Calculated properties

We ran DFT-r2SCAN on an In atom (neighbours O at 2.06, 2.14, 2.14, 2.25 and 2.27 Å; H at 1.95 Å; nearest metal In at 3.20 Å; 1.95 Å from the defect) at an O vacancy holding two H (charge 0; as two H on metals; the missing O was bonded to 3 In and 1 Zn; nearest metals In at 2.1 Å, In at 2.1 Å, In at 2.1 Å, In at 3.3 Å and In at 3.8 Å) in amorphous In-Ga-Zn oxide (In:Ga:Zn = 4:1:1) (remark: not checked against measurements; a learned potential made the glass; includes a lasting rearrangement of the glass; with the core hole its sign may differ) and found that its initial-state In 1s binding-energy shift (relative to its element's mean in the defect-free film) is -0.44 eV and its initial-state In 1s binding-energy shift (relative to the same atom without the defect) is 0.36 eV.
We ran DFT-r2SCAN on an In atom (bonded to 4 O and 1 H; to 5 O without the defect; 1.83 Å from the defect) at an O vacancy holding one H (charge +1; as H on metal; the missing O was bonded to 2 In and 2 Zn; nearest metals Zn at 1.7 Å, In at 2.3 Å, Zn at 2.4 Å, In at 2.8 Å and Zn at 4.3 Å) in reduced-density amorphous InGaZnO₄ (ρ = 5.24 g cm⁻³) (remark: not checked against measurements; a learned potential made the glass; includes a lasting rearrangement of the glass; without the cell's charged background, about 0.2 eV higher per unit of positive charge; with the core hole its sign may differ) and found that its initial-state In 1s binding-energy shift (relative to its element's mean in the defect-free film) is 0.68 eV and its initial-state In 1s binding-energy shift (relative to the same atom without the defect) is -0.43 eV.
We ran DFT-r2SCAN on an In atom (neighbours O at 2.12, 2.14, 2.15, 2.19 and 2.35 Å; H at 1.75 Å; nearest metal Ga at 2.97 Å; 1.75 Å from the defect) at interstitial H (charge -1; as H on metal; nearest metals In at 1.8 Å, In at 1.9 Å, Ga at 2.8 Å, In at 3.4 Å and Ga at 3.5 Å) in amorphous oxide with a metal composition of In:Ga:Zn = 2:1:1 (remark: not checked against measurements; a learned potential made the glass; usually not the lowest form at this charge; without the cell's charged background, about 0.2 eV higher per unit of positive charge; with the core hole its sign may differ) and found that its initial-state In 1s binding-energy shift (relative to its element's mean in the defect-free film) is -0.13 eV and its initial-state In 1s binding-energy shift (relative to the same atom without the defect) is -0.23 eV.
We ran DFT-r2SCAN on an In atom (bonded to 5 O; 3.75 Å from the defect) at an O vacancy (charge 0; the missing O was bonded to 2 In and 2 Ga; nearest metals Ga at 1.5 Å, Ga at 1.9 Å, In at 2.4 Å, In at 2.5 Å and Zn at 3.5 Å) in amorphous oxide with a metal composition of In:Ga:Zn = 4:2:3 (remark: not checked against measurements; a learned potential made the glass; it may ionize in a larger cell; with the core hole its sign may differ) and found that its initial-state In 1s binding-energy shift (relative to its element's mean in the defect-free film) is -0.23 eV and its initial-state In 1s binding-energy shift (relative to the same atom without the defect) is -0.12 eV.